r2SCAN predicts that KInSb3P (Pnma) (remark: with spin-orbit coupling) has a decomposition energy ΔEd (compound minus competing phases) of 61 meV atom⁻¹.